{"compound": "SrCuIn", "space_group": "C2/m, #12", "system": "on the lattice of SrAgIn", "method": "SG4", "density of states within about 0.2 eV of the Fermi level [states/eV per atom]": 0.570}